Computed values

Formula; Space group; Case; Method; Remark; Result
HfO2 (Pbcn, SG 60) with lanthanum at 6.25% of cation sites, charge neutrality being kept by oxygen vacancies at 1.56% of oxygen sites; -; epitaxially strained to the (001) plane of the polar phase at -3% biaxial strain, in its own lowest-energy orientation, single Hf30La2O63 SQS; r2SCAN+rVV10; -; "effective coordination number around La 5.9; mean bond length at La sites 2.369 Å; effective coordination number around Hf 5.7; mean bond length at Hf sites 2.067 Å; effective coordination number around O 2.8; mean bond length at O sites 2.072 Å"
TaC; Fm-3m; He_i diffusion, at the top of the highest barrier on the 3D diffusion pathway, 2 C and 2 Ta neighboring He; r2SCAN; -; "net Bader charge of helium -0.12 e; V_Bader(He) 3.2 Å^3"
the aqueous conversion of [Fe(CH2N5)(OH)(H2O)4] (octahedral, quintet, ligand bound by 1 ring N) to [Fe(CH2N5)(OH)(H2O)3] (trigonal bipyramidal, quintet, ligand bound by 1 ring N); -; "balanced by liquid water; ligand, in any protonation state: 5-aminotetrazolate"; r2SCAN-D4/SMD//B3LYP-D4 with no outer waters; not checked against measurements; standard Gibbs free energy change at 25 °C -12.2 kJ/mol
NbAl3; I4/mmm; S_i diffusion; r2SCAN; "not checked against measurements; reaching this path from the most stable site may cost more"; "migration energy Em within the (001) plane excluding ZPE 1.04 eV; ZPE-corrected diffusion barrier in the (001) plane 1.02 eV"
interstitial H in amorphous In-Ga-Zn oxide (In:Ga:Zn = 10:1:1); -; 177-atom sample no. 5; HSE06 (relaxed in HSE06) + transition-state theory with r2SCAN prefactors; "a learned potential made the glass; the activation energy is too high, to judge by measurements"; "log10 D (cm²/s) at 100 °C, q = +1 -18.6; log10 D (cm²/s) at 200 °C, q = +1 -14.9; log10 D (cm²/s) at 300 °C, q = +1 -12.5; log10 D (cm²/s) at 400 °C, q = +1 -10.8"
Mo/o-Hf0.5Zr0.5O2/Mo stack in short circuit ((001)-oriented Pca2_1 film, (110)-oriented metal); -; 8-cation-plane ordered alloy film, ε_biaxial = -1%, Mo (bcc) strained to match, abrupt contacts, single-domain state, P vs. cubic fluorite; RPBE on r2SCAN+rVV10 geometries; "the same calculation in r2SCAN+rVV10 missed its lab check; includes any change in the interface's bonding"; electron barrier change ΔΦn upon polarization switching (away from the electrode minus toward it) -0.18 eV
H in place of one Mo atom 0.6 Å below the Si-terminated Mo3Si(110) surface; -; H sits at the side of the vacancy, whose formation is included; rev-vdW-DF2; this method missed its lab check on pure metals; "E_f(H_Mo) with μ_H = ½ E(H2, g) and μ_Mo from bulk Mo 1.54 eV; energy of the impurity at this site relative to the same kind of site 4.1 Å deep (negative means more stable here) -0.55 eV"
an N dangling bond (backed by two Si) with added H near the interface of Si3N4 on the polar faces of Al0.25Ga0.75N; -; 5.3 Å into the amorphous Si3N4 from interface 1, the metal face, (0001), of Al0.25Ga0.75N against Si3N4; HSE06; "one site in one model; a lower structure may be missing; the defect moves or rebonds away from this site; not checked against measurements"; Eb (>0 bound) vs. interstitial H at 5.7 Å in a-Si3N4, EF = E_CBM(Al0.25Ga0.75N) -0.38 eV
4H-SiC; -; Mg on the Si site paired with vanadium on the Si site, 4H polytype, charge +1, spin 1, on the hexagonal site of Si and the quasi-cubic site of Si, about Cs symmetry, nucleus: Si with 4 C at 1.86 to 1.89 Å, 1.86 Å from the atom with the most spin, mean of 2 alike; r2SCAN on HSE06 geometries; -; site spin magnetisation (Voronoi-cell integration) 0.006 electrons
Si; Fd-3m; Tl on Si's site at the perfect 60° dislocation, Burgers vector 1/2⟨110⟩, line along ⟨110⟩, glide plane (111), core structure: glide set, with a 5/7 ring and its core atoms paired along the line, one defect per 15.4 Å of line; r2SCAN; "this method missed its lab check; the clean dislocation would itself be charged"; defect–dislocation interaction energy at defect charge q = -1, with attraction counted as positive 1.26 eV
hydroxyl-covered m-ZrO2(-111) bearing 4.5 bridging OH/nm²; -; ordered monolayer of the silanetriol C12H28O3Si (O-H* + R-Si(OH)3 → O-Si(OH)2R* + H2O, R = dodecyl), 2-molecule cell, 4.51 molecules/nm²; rev-vdW-DF2; "the silanes aren't cross-linked; includes a rearrangement of the surface"; "no. of gauche bonds in tails 0 per cell; average number of molecule–surface bonds 2.5 per molecule; average Si(molecule)–O(surface) bond distance 1.76 Å; average O(molecule)–Zr(surface) bond distance 2.27 Å"
insertion reaction CoCl2 + SiF2 → Co(SiClF2)Cl in the gas phase; -; -; transition-state theory with Eckart tunneling on PW6B95-D3(BJ)//ωB97X-D3(BJ); "the same calculation in ωB97M-V missed its lab check on rates; in ωB97M-V at 300 °C it's limited by collisions, so only an upper bound; overstated, as the saddle lies below the reactants; may be far slower at low pressure"; "log10 of the high-pressure-limit rate constant (cm³ molecule⁻¹ s⁻¹) at 100 °C -9.5; log10 of the high-pressure-limit rate constant (cm³ molecule⁻¹ s⁻¹) at 200 °C -9.4; log10 of the high-pressure-limit rate constant (cm³ molecule⁻¹ s⁻¹) at 300 °C -9.4; log10 of the high-pressure-limit rate constant (cm³ molecule⁻¹ s⁻¹) at 400 °C -9.4"